{"compound": "NbPt12Al3", "space_group": "P4/mmm", "method": "r²SCAN-L", "DOS near EF (about ±0.4 eV) [states/eV per atom]": 0.473}
{"compound": "Y3Rh9Sn3Si2", "space_group": "P-62m", "system": "neutral Rh vacancy (12-fold site), 34-atom cell", "method": "r²SCAN", "DOS near EF (about ±0.4 eV) [states/eV per atom]": 0.312}
{"compound": "CuIr5MoW5", "space_group": "Pm, no. 6", "system": "vanadium substitutional on W (site 5 of 5), 1/10 substitution", "method": "HSE", "DOS near EF (about ±0.4 eV) [states/eV per atom]": 0.481}
{"compound": "La6PSb5", "space_group": "C2/m", "method": "HSEsol", "DOS near EF (about ±0.4 eV) [states/eV per atom]": 0.100}
{"compound": "Pd3Se2", "space_group": "R3, no. 146", "method": "MS0", "DOS near EF (about ±0.4 eV) [states/eV per atom]": 0.369}
{"compound": "Pt2In3", "space_group": "P-3m1", "system": "Ir substituting for Pt, 1 in 12", "method": "r²SCAN", "DOS near EF (about ±0.4 eV) [states/eV per atom]": 0.230}
{"compound": "CrTi2MoN4", "space_group": "P3m1", "system": "Co substituting for Cr, 1 in 4", "method": "GGA-PBEsol", "DOS near EF (about ±0.4 eV) [states/eV per atom]": 0.570, "DOS spin polarization near EF [%]": -1.08, "total spin moment per cell [μ_B]": 0.483, "maximum site-projected spin moment [μ_B]": 0.774}
{"compound": "PtCu6Zn", "space_group": "P4/mmm", "system": "neutral Zn vacancy, 32-atom cell", "method": "GGA-PBEsol", "DOS near EF (about ±0.4 eV) [states/eV per atom]": 0.313}
{"compound": "L21 AlCu2Ti", "system": "Cr substitutional on Ti (Cr_Ti), 1/8 substitution", "method": "AM05", "DOS near EF (about ±0.4 eV) [states/eV per atom]": 0.476, "DOS spin polarization near EF [%]": 15.76, "total spin moment per cell [μ_B]": 3.362, "maximum site-projected spin moment [μ_B]": 3.130}
{"compound": "CuNi4Ti", "space_group": "F-43m, no. 216", "method": "r²SCAN+SOC", "DOS near EF (about ±0.4 eV) [states/eV per atom]": 0.692}
{"compound": "CNSc4", "space_group": "C2/m, no. 12", "method": "HSE", "DOS near EF (about ±0.4 eV) [states/eV per atom]": 0.415}
{"compound": "ordered TiTa0.5Nb0.5C2", "space_group": "I4/mmm, no. 139", "method": "DFT-LDA", "DOS near EF (about ±0.4 eV) [states/eV per atom]": 0.308}
{"compound": "LaTe3Zr", "space_group": "C2/m, no. 12", "method": "HSE", "DOS near EF (about ±0.4 eV) [states/eV per atom]": 0.439}
{"compound": "CoRuSc4", "space_group": "I422, no. 97", "method": "GGA-PBEsol", "DOS near EF (about ±0.4 eV) [states/eV per atom]": 1.024}
{"compound": "AgCu4Ga3Y2", "space_group": "P-4m2, no. 115", "method": "r²SCAN", "DOS near EF (about ±0.4 eV) [states/eV per atom]": 0.502}
{"compound": "B2FeNi3", "space_group": "C2, no. 5", "system": "Zn substitutional on Ni (Zn_Ni) (next to 4 B, 4 Fe and 7 Ni), dopant: Zn, 8.33%", "method": "GGA-PBEsol", "DOS near EF (about ±0.4 eV) [states/eV per atom]": 0.671, "DOS spin polarization near EF [%]": -25.55, "total spin moment per cell [μ_B]": 8.058, "maximum site-projected spin moment [μ_B]": 1.949}
{"compound": "Si6C5Ge", "space_group": "Pm", "system": "B substituting for C (site 3 of 5), 1 in 10", "method": "GFN1-xTB (tight binding)", "DOS near EF (about ±0.4 eV) [states/eV per atom]": 0.068}
{"compound": "InIr4Sb3Sr2", "space_group": "P-4m2, no. 115", "system": "neutral Ir vacancy (V_Ir) (site 3 of 3), supercell of 40 atoms", "method": "r²SCAN+SOC", "DOS near EF (about ±0.4 eV) [states/eV per atom]": 0.521}
{"compound": "diplatinum silicide (Pt2Si)", "space_group": "P31m, no. 157", "method": "MN15-L", "DOS near EF (about ±0.4 eV) [states/eV per atom]": 0.188}
{"compound": "corundum-type vanadium(III) oxide", "system": "Zr substitutional on vanadium (Zr_V), 1/16 substitution", "method": "GGA-PBEsol", "remark": "doubtful: the cells may be in different spin or electronic states, so their differences needn't come from the stated change", "DOS near EF (about ±0.4 eV) [states/eV per atom]": 0.555, "DOS spin polarization near EF [%]": 27.32, "total spin moment per cell [μ_B]": 16.23, "maximum site-projected spin moment [μ_B]": 1.020}
{"compound": "PdCu4Sb", "space_group": "F-43m", "system": "Li substituting for Cu, 1 in 16", "method": "r²SCAN+rVV10", "DOS near EF (about ±0.4 eV) [states/eV per atom]": 0.399}
{"compound": "PS4Sc4", "space_group": "I4/m, no. 87", "system": "neutral Sc vacancy (V_Sc), supercell of 36 atoms", "method": "DFT-LDA", "DOS near EF (about ±0.4 eV) [states/eV per atom]": 0.203}
{"compound": "ordered TiW0.5Mo0.5Te4", "space_group": "P-6m2, no. 187", "system": "neutral Te on the W site (Te_W), supercell of 48 atoms", "method": "r²SCAN+SOC", "DOS near EF (about ±0.4 eV) [states/eV per atom]": 0.422}
{"compound": "tungsten diphosphide (WP2)", "space_group": "C2/m, no. 12", "system": "vanadium substitutional on W, dopant: V, 16.7%", "method": "HSE", "DOS near EF (about ±0.4 eV) [states/eV per atom]": 0.288}